Calculated properties

With r2SCAN on HSE06 geometries, we obtain for Tc incorporated on the Si sublattice in 4H-CSi (4H polytype, charge 0, spin 1/2, on the quasi-cubic site of Si, about C1 symmetry, nucleus: Tc with 4 C at 1.97 to 2.04 Å, part of the defect and with the most spin) (remark: transition-metal guests' couplings missed their lab check; the orbital term is left out, and may be large) an isotropic ⁹⁹Tc hyperfine coupling a of -220 MHz and an axial ⁹⁹Tc hyperfine coupling b (A∥ = a + 2b) of 92.1 MHz.